DFT results

Crystal  Space group  Functional  VRH shear modulus G [GPa]  Young's modulus (Voigt–Reuss–Hill average) [GPa]  Stiffness matrix element C11 [GPa]  Stiffness matrix element C12 [GPa]  Stiffness matrix element C13 [GPa]  Stiffness matrix element C33 [GPa]
rhombohedral RhPt₃Sb₈  R-3, no. 148  PET-OMat-S (machine-learned potential)  50.04  129.8  170.9  73.87  75.26  167.7